With r2SCAN, we obtain for the (010) surface of MnB in Cmcm (ending in Mn over B) a change in distance of the outermost Mn atoms from the slab midplane on relaxation of 0.10 Å.

Calculations on a BaSeF6(10-10) slab in R-3m, #166 (top layer F, then 2 F and BaSe) with r2SCAN yield a change in distance of the outermost F atoms from the slab midplane on relaxation of -0.10 Å.

Calculations on a ScAl3C3(10-12) slab in P6_3/mmc, #194 (top layer a half layer of C, then Al) with r2SCAN yield a change in distance of the outermost C atoms from the slab midplane on relaxation of -0.40 Å.

With r2SCAN, we obtain for an YBO2Se(110) slab in Cmc2_1, #36 (top layer Se, then Y) a change in distance of the outermost Se atoms from the slab midplane on relaxation of -0.02 Å.

With r2SCAN, we obtain for a SrRh5As2(011) slab in Immm, #71 (top layer a half layer of Sr, then Rh) a change in distance of the outermost Sr atoms from the slab midplane on relaxation of -0.34 Å.

Calculations on the (010) surface of marcasite-type RuSb2 in Pnnm (ending in Sb over Ru) with r2SCAN yield a change in distance of the outermost Sb atoms from the slab midplane on relaxation of 0.06 Å.

With r2SCAN, we obtain for a RbNaTiO3(010) slab in C2/c, #15 (top layer Rb, then O) a change in distance of the outermost Rb atoms from the slab midplane on relaxation of -0.15 Å.

Calculations on the (100) surface of tarapacaite (K2CrO4) (top layer K, then 3 O, Cr and KO) with r2SCAN yield a change in distance of the outermost K atoms from the slab midplane on relaxation of 0.07 Å.

Calculations on a Hf3AlN(010) slab in Cmcm, #63 (top layer a half layer of Al, then 2 Hf) with r2SCAN yield a change in distance of the outermost Al atoms from the slab midplane on relaxation of 0.01 Å.

With r2SCAN, we obtain for a Pb2O3(01-18) slab in R-3, #148 (top layer a half layer of O, then Pb, a half layer of O and Pb) a change in distance of the outermost O atoms from the slab midplane on relaxation of -0.45 Å.

Calculations on a K2Nd(NO3)5·2H2O(010) slab in Fdd2, #43 (top layer H (out of KOH), then H, O, KO (out of KOH), N, 2 O, O, O, O, O, N, NdNO, N, O, O, O, O, 2 O, N, KOH, H, O, O, H, KOH and N) with r2SCAN yield a change in distance of the outermost H atoms from the slab midplane on relaxation of -0.22 Å.

With r2SCAN, we obtain for a ScCoC2(001) slab in P4/nmm, #129 (top layer ScC, then C) a change in distance of the outermost C atoms from the slab midplane on relaxation of 0.03 Å and a change in distance of the outermost Sc atoms from the slab midplane on relaxation of -0.10 Å.

Calculations on a Gd2W4O15(010) slab in P2_1/c, #14 (top layer a half layer of O, then O, O, W, O, a half layer of O and W) with r2SCAN yield a change in distance of the outermost O atoms from the slab midplane on relaxation of 0.21 Å.

With r²SCAN+rVV10, we obtain for the (001) surface of SbN2F5 in Immm (ending in 2 F over SbN2F) a change in distance of the outermost F atoms from the slab midplane on relaxation of 0.01 Å.

Calculations on a NiMoO4(010) slab in Cmcm, #63 (top layer 2 O, then Mo) with r²SCAN+U yield a change in distance of the outermost O atoms from the slab midplane on relaxation of -0.04 Å.

With r2SCAN, we obtain for a GaAl7O12(01-12) slab in R-3, #148 (top layer a half layer of O, then 4 O and GaAl3) a change in distance of the outermost O atoms from the slab midplane on relaxation of -0.01 Å.